formula, space group, theory, bulk modulus B [GPa]
Pt4AgTiCu4, Pmmm, DFT (PBEsol), 202